First-principles data

| Crystal | Space group | Theory | Remark | Phonon-limited resistivity at 373 K (along a) [μΩ cm] | Phonon-limited resistivity at 373 K (along c) [μΩ cm] | Phonon-limited resistivity at 373 K (averaged over directions) [μΩ cm] |
|---|---|---|---|---|---|---|
| CaPd₂P₂ | I4/mmm, #139 | r2SCAN with spin–orbit coupling + Boltzmann transport | the same calculation in r2SCAN missed its lab check | 40.7 | 15.4 | 26.3 |